SnPb2Mg3Se6 in No. 12 by PET-OMat-S (machine-learned potential) → transverse speed of sound in a polycrystal 2.151 km/s, elastic Debye temperature 243.7 K